Calculated properties

Crystal; Case; Theory; Remark; Result
SiO2 on Si(111); "Si atom (bonded to 1 O at 1.62 Å, 1 H at 1.65 Å and 2 Si at 2.31 to 2.32 Å; bonded to the added H; 0.6 Å into the Si from the interface) at interstitial H (charge +1; 0.7 Å into the Si from the interface) in a stack"; HSE; one small model of the interface; ground-state intrinsic atomic orbital charge q_IAO of Si 0.80 e
gas-phase silylation Rh(hfac)(CO)2 + Si2H6 → Rh(SiH3)(CO)2 + SiH3OC(CF3)(CHC(CF3)(O)); hfac: hexafluoroacetylacetonate; ωB97M-V//ωB97X-D3(BJ); -; "Eckart-barrier tunneling enhancement factor at the highest saddle point at 100 °C 1; Eckart-barrier tunneling enhancement factor at the highest saddle point at 200 °C 1; Eckart-barrier tunneling enhancement factor at the highest saddle point at 300 °C 1; Eckart-barrier tunneling enhancement factor at the highest saddle point at 400 °C 1"